Calculated properties

## cubic MgO in Fm3̄m, -0.8% biaxial strain in the (111) plane
PBE results
lowest optical-branch frequency at the BZ center (negative for an imaginary mode): 384.6 cm-1
one-third of the trace of the high-frequency dielectric tensor: 3.147
long-wavelength refractive index n∞ averaged over polarisation directions: 1.774
birefringence (ne − no): 0.005
experiment: unstrained MgO (NaCl type, Fm-3m): electronic permittivity = 3; unstrained MgO (periclase, Fm-3m): refractive index = 1.73 (single crystal, visible)

## tetragonal SnHfO₄ in P4̄m2
SevenNet-l3i5 (machine-learned potential) results
lowest optical-branch frequency at the BZ center (negative for an imaginary mode): 39.93 cm-1